Simulation summary

According to r2SCAN+rVV10, amorphous Hf0.37Si0.32Al0.31OxNy (N/(N+O) = 0.05) (remark: a learned potential made the glass) has a density of 5.459 g/cm³, a Young's modulus of 128 GPa, a mean coordination of the cations of 4.94, a mean bond length of 1.896 Å and a formation energy of -3.19 eV/atom. According to r2SCAN+rVV10, amorphous Si0.67Zr0.24B0.09OxNy (N/(N+O) = 0.16) (remark: a learned potential made the glass) has a density of 3.080 g/cm³, a Young's modulus of 88.8 GPa, a mean coordination of the cations of 4.24, a mean bond length of 1.765 Å and a formation energy of -2.71 eV/atom. At the r2SCAN+rVV10 level, amorphous Sb47Te53 (remark: a learned potential made the glass) shows a density of 5.901 g/cm³, a Young's modulus of 20.4 GPa, a mean coordination of 2.67, a mean bond length of 2.889 Å and a formation energy of 0.0207 eV/atom. According to r2SCAN+rVV10, amorphous Sn0.78In0.17Si0.05O1.915 (remark: a learned potential made the glass) has a density of 6.403 g/cm³, a Young's modulus of 123 GPa, a mean coordination of the cations of 5.74, a mean bond length of 2.067 Å and a formation energy of -1.80 eV/atom. According to r2SCAN+rVV10, amorphous Al0.65Pb0.25Si0.1O1.425 (remark: a learned potential made the glass) has a density of 4.700 g/cm³, a Young's modulus of 79.2 GPa, a mean coordination of the cations of 4.48, a mean bond length of 1.982 Å and a formation energy of -2.79 eV/atom. At the r2SCAN+rVV10 level, amorphous Ti0.75Ta0.15Al0.1O2.025 (remark: a learned potential made the glass) shows a density of 4.665 g/cm³, a Young's modulus of 120 GPa, a mean coordination of the cations of 5.63, a mean bond length of 1.945 Å and a formation energy of -3.24 eV/atom. According to a learned potential, amorphous As39Sb6Se55 has a density of 4.391 g/cm³, a number density of 33.07 atoms/nm³ and a mean coordination of 2.469. At the r2SCAN+rVV10 level, amorphous In0.51Sn0.35Ga0.14O1.675 (remark: a learned potential made the glass) shows a density of 6.540 g/cm³, a Young's modulus of 118 GPa, a mean coordination of the cations of 5.59, a mean bond length of 2.094 Å and a formation energy of -1.80 eV/atom. At the r2SCAN+rVV10 level, amorphous Si0.53B0.27Ti0.2O1.865 (remark: a learned potential made the glass) shows a density of 2.362 g/cm³, a Young's modulus of 50.7 GPa, a mean coordination of the cations of 3.82, a mean bond length of 1.611 Å and a formation energy of -2.91 eV/atom. According to r2SCAN+rVV10, amorphous Al0.78Ti0.14Hf0.08O1.61 (remark: a learned potential made the glass) has a density of 3.979 g/cm³, a Young's modulus of 164 GPa, a mean coordination of the cations of 4.94, a mean bond length of 1.864 Å and a formation energy of -3.28 eV/atom. At the r2SCAN+rVV10 level, amorphous S31Sb12Se22Te35 (remark: a learned potential made the glass) shows a density of 4.630 g/cm³, a Young's modulus of 16.3 GPa, a mean bond length of 2.550 Å and a formation energy of 0.0350 eV/atom. At the r2SCAN+rVV10 level, amorphous Si0.73Ba0.27OxNy (N/(N+O) = 0.32) (remark: a learned potential made the glass) shows a density of 3.599 g/cm³, a Young's modulus of 82.7 GPa, a mean coordination of the cations of 4.92, a mean bond length of 2.160 Å and a formation energy of -2.45 eV/atom. According to r2SCAN+rVV10, amorphous Zn69In20Ga6Si5 oxide (remark: a learned potential made the glass) has a density of 5.655 g/cm³, a Young's modulus of 92.3 GPa, a mean coordination of the cations of 4.42, a mean bond length of 2.003 Å and a formation energy of -1.71 eV/atom. At the r2SCAN+rVV10 level, amorphous Zr0.95Ta0.05O2.025 (remark: a learned potential made the glass) shows a density of 5.690 g/cm³, a Young's modulus of 132 GPa, a mean coordination of the cations of 6.56, a mean bond length of 2.128 Å and a formation energy of -3.62 eV/atom. According to r2SCAN+rVV10, amorphous Al0.51Lu0.41Zr0.08OxNy (N/(N+O) = 0.38) (remark: a learned potential made the glass) has a density of 6.397 g/cm³, a Young's modulus of 142 GPa, a mean coordination of the cations of 4.91, a mean bond length of 2.073 Å and a formation energy of -2.68 eV/atom. According to r2SCAN+rVV10, amorphous Si0.5Ca0.32Y0.18OxNy (N/(N+O) = 0.24) (remark: a learned potential made the glass) has a density of 3.344 g/cm³, a Young's modulus of 102 GPa, a mean coordination of the cations of 5.14, a mean bond length of 2.110 Å and a formation energy of -2.84 eV/atom.